First-principles data

Task: estimate the r²SCAN+rVV10 with HSE06 band edges + a hydrogenic model with r²SCAN's band mass result for Br incorporated on the Sb sublattice (Br_{Sb}) in indium monoantimonide-I (in the growth that favours it most, with chemical potentials relative to the elements of -1.27 eV for Br and -0.2 eV for Sb) (remark: an unsure finite-size correction; not checked against measurements).
Answer: formation energy with Fermi level at valence band top (charge +1) 0.86 eV and formation energy with Fermi level at valence band top (charge 0) 1.22 eV

Q: What does LC-ωPBE-D3(BJ)/SMD//B3LYP-D4 give for the aqueous oxidation of the Ge-H bond of Ge(SiH3)3-H (a cluster model of SiGe) by ClO⁻ (3 further explicit waters, etchant at 1 mol/L, one-step oxidation) (remark: this method missed its lab check; the change with temperature is unreliable; B3LYP-D4 and ωB97M-V disagree, so the saddle may be misplaced; only the oxidant's O transfer was searched, and its Cl transfer may be much faster; ωB97M-V's barriers for Ge and SiGe are far above those from measured etch rates)?
A: The log10 of the Eyring rate per bond in s⁻¹ (80 °C, 1 mol/L of etchant) is -8.5.

Q: What does r²SCAN with HSE06 band edges + a polaron self-interaction correction give for La incorporated on the In sublattice (La_{In}) in Al3InP4 in No. 215 (an ordered alloy) (remark: less sure for a partly filled d or f shell; may be too deep; the host's gap may be too narrow)?
A: The transition level above valence band (+1/0) is 0.20 eV and the transition level below conduction band (+1/0) is 2.20 eV.

Task: estimate the DD-PBE0 on HSE06 geometries result for Sc on Al's site next to interstitial H in wurtzite AlN in P63mc (charge 0, spin 1/2, about Cs symmetry, nucleus: Al with 4 N at 1.87 to 1.89 Å, 3.98 Å from the atom with the most spin) (remark: this charge is never the stable one; the isotropic part lacks core polarization).
Answer: isotropic ²⁷Al hyperfine coupling a 25.2 MHz and axial ²⁷Al hyperfine coupling b (A∥ = a + 2b) 2.59 MHz

Q: What does r²SCAN molecular dynamics give for the recoil ejection of HfS3 from the surface of initially clean monoclinic HfO2(-111) with 5.3 S per nm² substituted for O (kick along the outward normal to the group HfS3 as a whole with ligands that it shared with its neighbours, which has 3 Hf-O and 5 S-Hf bonds to the surface and whose Hf lies 1.44 Å below the highest atom, 1.31 nm² cell at 0 K, one trajectory after a recoil of 17.5 eV)?
A: The gain in potential energy (at 15.54 fs) is 2.54 eV, the gain in potential energy (at 34.06 fs) is 5.48 eV, the gain in potential energy (at 53.74 fs) is 6.81 eV, the gain in potential energy (at 77.72 fs) is 8.08 eV, the gain in potential energy (at 107.72 fs) is 9.45 eV and the gain in potential energy (at 137.72 fs) is 10.87 eV.

Task: estimate the rev-vdW-DF2 on r²SCAN+rVV10 geometries result for the reaction Si-O + HCl → Si-Cl + H-O of one molecule with one Si-O bond in borosilicate glass with four B to 15 Si (modelled as Si30B8O72) (at one 1.63 Å bond picked for a low product, with the attacked Si bonded to 4 O, and the leaving O to 1 B and 1 Si at an angle of 137° to the bond) (remark: barely checked against measurements; the glass is a bond-switching model; probably about 0.2 eV too low, to judge by coupled cluster on molecules).
Answer: transition-state energy (relative to the free gas and the empty glass) 1.17 eV and activation barrier (from the molecule's lowest state beside the bond) 0.47 eV

Task: estimate the ωB97M-V/SMD//B3LYP-D4 result for the fourth transition state in the aqueous cleavage of the Ge-N bond of GeF3-NH2 (a cluster model of the oxidised surface of a nitride of Ge) by HCl (3 further explicit waters, etchant at 1 mol/L, its parts already together, associative path; at this point: Ge-N breaks and 3 H transfers).
Answer: Ge-N Wiberg bond order (bond to the leaving group) 0.10, intrinsic atomic orbital charge on the central Ge 1.69 e and intrinsic atomic orbital charge on the leaving N -0.84 e

Task: estimate the r²SCAN+rVV10 result for a C atom (in C4H8O; bonded to H, O and C, and to O of the surface) of reacted butanal (turned into C4H9O2 (with OH from the slab, on Ti)) on hydroxylated anatase TiO2(001) slab with 4.7 terminally bound OH per nm² of surface (coverage 0.78 per nm²) (remark: the real surface's full reconstruction is left out; other products may be lower).
Answer: bond length C-H 1.10 Å, bond length C-O 1.42 Å, bond length C-C 1.51 Å, bond length C-O (to the surface) 1.41 Å and height above the adsorbate-free surface's top heavy atom 1.3 Å

Q: What does LAK ΔSCF on r²SCAN geometries give for a Zn atom (neighbours O at 1.91, 1.91, 2.09 and 2.21 Å; nearest metal Ga at 3.12 Å; 2.15 Å from the defect) at an O vacancy (charge +2; the missing O was bonded to 2 In and 1 Zn; nearest metals Zn at 2.2 Å, In at 2.3 Å, In at 2.4 Å, Zn at 2.7 Å and In at 3.0 Å) in amorphous mixed oxide of indium, gallium and zinc in the atomic proportions 3:1:2 (remark: not checked against measurements; a learned potential made the glass; includes a lasting rearrangement of the glass; without the cell's charged background, about 0.2 eV higher per unit of positive charge)?
A: The core-level Zn 2p binding-energy shift (relative to its element's mean in the defect-free film) is 0.15 eV.

Q: What does PBEsol give for the band of the C-C stretch of CH3 bonded to C (mixed with the rock of CH3 bonded to C; skeletal bend at C bonded to three C and N; the highest in wavenumber of 3 such; 4 modes per cell) at the reacting site after the step N-H* + Mo(NtBu)2(NMe2)2 → N-Mo(NtBu)2(NMe2)* + HNMe2 on (0001)-oriented β-Si3N4 with 6.0 NH2 and 6.0 NH surface species per nm² (1.5 nm² cell) (remark: not checked against measurements; the product may have lower forms; rough, from few k-points)?
A: The infrared intensity (per cell, summed over both in-plane directions) is 85 km/mol.

Q: What does LAK on r²SCAN geometries give for an O atom (bonded to 1 In, 1 Ga and 1 Zn; 2.88 Å from the defect) at two interstitial H from a split H2 (charge 0; as one H on metal and a hydroxyl; the metals nearest to either H are Zn at 1.6 Å, Zn at 2.5 Å, In at 2.6 Å, In at 2.6 Å and In at 2.8 Å) in amorphous In-Ga-Zn oxide (In:Ga:Zn = 1:1:2) (remark: such values missed their lab check; a learned potential made the glass)?
A: The quadrupole coupling C_Q of ¹⁷O is 5.41 MHz.

Q: What does rev-vdW-DF2 give for an ordered monolayer of the carboxylic acid C11H5F17O2 (R-COOH → RCOO* + H*, R = 1H,1H,2H,2H-perfluorodecyl, H* on a surface anion) on clean hexagonal La2O3(0001) (2.99 molecules per nm², 2 per cell) (remark: this kind of calculation missed its lab check; includes a rearrangement of the surface)?
A: The monolayer thickness (from the uncoated surface's top atom to the molecules', not counting H) is 12.8 Å.

Task: estimate the rev-vdW-DF2 result for an ordered monolayer of the phosphonic acid C10H6F17O3P (R-PO(OH)2 → RPO3H* + ½ H2, R = 1H,1H,2H,2H-perfluorodecyl) on pristine Cu(110) (remark: not checked against measurements; a thicker slab binds a little more weakly; a small difference, which magnifies errors).
Answer: reaction energy per added molecule (on going from 2.79 to 3.19 per nm², negative if favourable) -2.8 eV and reaction energy per added molecule (on going from 3.19 to 3.72 per nm², negative if favourable) -2.9 eV

Q: What does r²SCAN+rVV10 on r²SCAN geometries give for Co_i in amorphous ZrSiO4 (mean over cells' lowest sites) (remark: not checked against measurements; a learned potential made the glass; charge or spin leaves the guest in some cells)?
A: The transition level above valence band (+1/0) is 3.48 eV and the transition level above valence band (0/-1) is 3.98 eV.

Q: What does rev-vdW-DF2//r²SCAN+rVV10 give for the reaction Al* + 3 F* + 2 PMe3(g) → Al vacancy + AlF3(PMe3)2(g) at a top Al atom (originally bonded to 6 F) on sixfold-coordinated site on the α-AlF3 (01-12) surface (1.92 nm² cell) (remark: not checked against measurements)?
A: The overall reaction energy per atom removed is 2.75 eV.

Q: What does r2SCAN give for an O atom (bonded to 2 In and 1 Ga; 4.00 Å from the defect) at interstitial H (charge -1; as a hydroxyl; nearest metals In at 2.5 Å, In at 2.5 Å, In at 2.6 Å, In at 2.8 Å and Ga at 3.0 Å) in amorphous InGaO_x (In/Ga = 1/1) (remark: such values missed their lab check; a learned potential made the glass; metals trap two of the electrons, and in HSE06 such forms are almost never as stable as charge +1; includes a lasting rearrangement of the glass)?
A: The quadrupole coupling C_Q of ¹⁷O is 5.80 MHz and the field-gradient asymmetry η is 0.25.